Computed values

C15 CaNi₂ (100) (Fd3̄m), terminated by a half layer of Ca, with 2 Ni beneath by DFT-r2SCAN -> displacement of surface calcium atoms away from the middle of the slab 0.12 angstrom
V₃SiC (Cmcm), neutral vanadium vacancy defect, 4c site (0, 0.05, 0.25), under V-rich conditions by DFT-r2SCAN -> E_form 3.1 eV
SrLaZn₁₀ (011) (Pmmm), SrLaZn₂-terminated, with 2 Zn beneath and, on the other side, terminated by 2 Zn, with 4 Zn beneath by DFT-r2SCAN -> mean specific surface energy 1.01 J/m², mean tensile surface stress averaged over in-plane directions 1.2 N/m
Cu₂InBSe₄ (I4̄), indium-on-copper antisite defect, 2c (0, 0.5, 0.25) by r2SCAN with HSE06 band edges -> emission linewidth at 300 K for hole capture by the +1 charge state 0.30 eV
cubic antiperovskite Ca₃GeO (Pm3̄m), germanium self-interstitial by r2SCAN with HSE06 band edges (remark: further charges may be stable) -> unpaired electron count at charge -1 1, unpaired electron count at charge -2 0.00
MgHg₄S₅ (1110) (I4̄m2), MgHg₄S₅-terminated, with MgHg₄S₅ beneath, from the bulk band edges by r2SCAN+rVV10 -> valence band maximum below the vacuum level 5.9 eV
Pt₀.₂₅Pd₀.₇₅Te₂ (P3̄m1), statistically disordered mixed crystal by r2SCAN+rVV10 -> cell volume per atom 25 Å3/atom
α-Al₂O₃, sodium-for-aluminum substitution by r2SCAN with HSE06 band edges (remark: further charges may be stable) -> (1−/2−) thermodynamic transition level above the valence band edge 2.52 eV, (1−/2−) thermodynamic transition level below the conduction band edge 5.57 eV
α-NaNH₂ (111) (Fddd), H-terminated, with H and N beneath, from the bulk band edges by DFT-r2SCAN -> valence band maximum below the vacuum level 4.4 eV
ScGa₂ (001) (Imma), terminated by 2 Ga, with Sc beneath by DFT-r2SCAN -> electron work function 4.5 eV
La₂NBr₂F (Ibam), oxygen-for-fluorine substitution by r2SCAN with HSE06 band edges (remark: further charges may be stable) -> unpaired electron count at charge 0 1, unpaired electron count at charge -1 0.00
Ag₂BiO₃ (Pnn2), hydrogen interstitial, assuming phase equilibrium with the bulk decomposition products by r2SCAN with HSE06 band edges -> defect formation energy at mid-gap 0.60 eV
CoP (Pnma) by DFT-r2SCAN -> total magnetic moment per atom 0.1 Bohr magnetons per atom
CoMoTeO₆ (001) (P2₁2₁2), terminated by 2 O, with Mo beneath by r2SCAN+U+rVV10 -> on-site magnetic moment μ of the outermost Co atoms 2.61 μB
DyRhBi (P6̄2m) by DFT-r2SCAN -> electronic density of states N(E_F) with SO coupling 0.49 per eV per atom
AgCuAl2Te4 (I-42m), Co on Cu's site, in the growth that favours it most by r2SCAN+rVV10 with HSE06 band edges (remark: further charges may be stable) -> defect formation energy at mid-gap 0.65 eV